Computed values

According to r2SCAN, the (110) surface of Hf2TaO2N3 (space group Cmcm) has an ionisation energy of 5.8 eV.
At the r2SCAN+rVV10 level, a (010) slab of In3AsTe3 (space group Cm, no. 8) shows an ionisation energy of 5.1 eV.
At the r2SCAN level, the (0001) surface of Y2CF2 (space group P-3m1) shows an ionisation energy of 4.1 eV.
At the r2SCAN+U+rVV10 level, a (100) slab of Ti5In2O11 (space group P-1, no. 2) shows an ionisation energy of 5.5 eV.